{"compound": "cubic CdTe", "space_group": "F-43m", "system": "Frank partial bounding an intrinsic stacking fault, b = 1/3⟨111⟩, line direction ⟨110⟩, stacking fault on (111), lowest-energy core structure found, dislocation dipole array with core separation 22 Å", "method": "HSE06 on r²SCAN geometries", "remark": "this method missed its lab check", "highest occupied level relative to the bulk VBM, over both cores (bulk band gap 1.52 eV) [eV]": 0.86, "lowest unoccupied level relative to the bulk VBM (over both cores, bulk band gap 1.52 eV) [eV]": 1.51}
{"compound": "hexagonal AlN", "space_group": "P6_3mc", "system": "1/6⟨2-203⟩ Frank–Shockley partial, partial with b = 1/6⟨2-203⟩ bounding a (0001) stacking fault, ξ ∥ ⟨11-20⟩, lowest-energy core of those found, dipole supercell with cores 16 Å apart", "method": "dielectric-dependent r²SCAN hybrid on r²SCAN geometries", "remark": "the same calculation in HSE06 missed its lab check", "highest occupied level relative to the bulk VBM, over both cores (bulk band gap 6.64 eV) [eV]": 2.10, "lowest unoccupied level relative to the bulk VBM (over both cores, bulk band gap 6.64 eV) [eV]": 4.78}
{"compound": "cubic GaSb", "space_group": "F-43m", "system": "positive Frank partial dislocation, b = 1/3⟨111⟩, line direction ⟨110⟩, stacking fault on (111), lowest-energy core structure found, dislocation dipole array with core separation 22 Å", "method": "DFT (r2SCAN)", "remark": "the same calculation in HSE06 missed its lab check; the cell has little or no gap, so it may not be converged", "highest occupied level relative to the bulk VBM, over both cores (bulk band gap 0.42 eV) [eV]": 0.12, "lowest unoccupied level relative to the bulk VBM (over both cores, bulk band gap 0.42 eV) [eV]": 0.15}
{"compound": "cubic GaP", "space_group": "F-43m", "system": "full 60° dislocation, Burgers vector 1/2⟨110⟩, line along ⟨110⟩, glide plane (111), core structure: glide set, with a 5/7 ring and a single period, dipole array with cores 19 Å apart", "method": "DFT (r2SCAN)", "remark": "the same calculation in HSE06 missed its lab check", "highest occupied level relative to the bulk VBM, over both cores (bulk band gap 1.85 eV) [eV]": 0.22, "lowest unoccupied level relative to the bulk VBM (over both cores, bulk band gap 1.85 eV) [eV]": 1.11}